| Crystal | Symmetry | Case | Functional | Remark | Result |
|---|---|---|---|---|---|
| Ti2ZrPb3O9 | Cm, no. 8 | -0.5% (001) biaxial strain | DFT (PBEsol) | - | lattice constant a 10.02 Å; lattice constant b 5.584 Å; lattice constant c 6.989 Å; density 8.095 g/cm³; mean distance to the nearest neighbour 2.016 Å; shortest distance from Zr to its first shell of neighbours 1.969 Å |
| FeCd2GeO5 | P4/nmm, no. 129 | - | PBE+U | - | lattice constant a 6.899 Å; lattice constant c 5.121 Å |
| TaZrC2 | Pmm2, no. 25 | +0.5% (010) biaxial strain | DFT (PBE) | - | lattice constant a 2.909 Å; lattice constant b 3.142 Å; lattice constant c 5.544 Å; density 9.706 g/cm³; mean distance to the nearest neighbour 2.287 Å; shortest distance from Ta to its first shell of neighbours 2.240 Å |
| TiSnBa2O6 | P4/mmm, no. 123 | - | DFT (PBEsol) | - | lattice constant a 4.067 Å; lattice constant c 8.097 Å; density 6.659 g/cm³; mean distance to the nearest neighbour 2.166 Å; shortest distance from O to its first shell of neighbours 1.947 Å; longest distance from O to its first shell of neighbours 2.102 Å |
| Ge3SiC2 | P3m1, no. 156 | - | r2SCAN+rVV10 | - | lattice constant a 3.045 Å; lattice constant c 11.45 Å; density 4.875 g/cm³; mean distance to the nearest neighbour 1.976 Å; shortest distance from Ge to its first shell of neighbours 1.975 Å; longest distance from Ge to its first shell of neighbours 2.513 Å |
| HfCdCu2O4 | C2/m, no. 12 | +2% (001) biaxial strain | DFT (PBE) | - | lattice constant a 12.07 Å; lattice constant b 3.374 Å; lattice constant c 6.011 Å; density 6.741 g/cm³; mean distance to the nearest neighbour 1.948 Å; shortest distance from Hf to its first shell of neighbours 2.086 Å |
| NiCoFe2 | Pmma, no. 51 | - | DFT (PBEsol) | doubtful | lattice constant a 4.958 Å; lattice constant b 3.487 Å; lattice constant c 9.931 Å |
| BiSbO4 | Cmmm, no. 65 | uniaxial strain ∥ [010]: +1.6% | DFT (PBE) | - | lattice constant a 7.199 Å; lattice constant b 7.553 Å; lattice constant c 3.298 Å; density 7.311 g/cm³; mean distance to the nearest neighbour 2.074 Å; shortest distance from Sb to its first shell of neighbours 1.976 Å |
| ZnCdO2 | P3m1, no. 156 | uniaxial strain ∥ [0001]: -1.5% | DFT (PBEsol) | - | lattice constant a 3.407 Å; lattice constant c 16.62 Å; density 6.255 g/cm³; mean distance to the nearest neighbour 2.044 Å; shortest distance from Zn to its first shell of neighbours 1.941 Å; longest distance from Zn to its first shell of neighbours 2.036 Å |
| PbSiAs2 | P3m1, no. 156 | - | DFT (PBEsol) | - | lattice constant a 4.369 Å; lattice constant c 6.455 Å; density 5.993 g/cm³; mean distance to the nearest neighbour 2.527 Å |
| GeSi2N4 | P21/m, no. 11 | under 5 GPa | DFT (PBEsol) | - | lattice constant a 7.678 Å; lattice constant b 2.946 Å; lattice constant c 7.717 Å; density 4.045 g/cm³; mean distance to the nearest neighbour 1.737 Å; shortest distance from N to its first shell of neighbours 1.721 Å |
| Ga2PAs | P3m1, no. 156 | - | DFT (PBEsol) | - | lattice constant a 3.909 Å; lattice constant c 6.447 Å; density 4.776 g/cm³; mean distance to the nearest neighbour 2.382 Å; shortest distance from Ga to its first shell of neighbours 2.364 Å; longest distance from Ga to its first shell of neighbours 2.455 Å |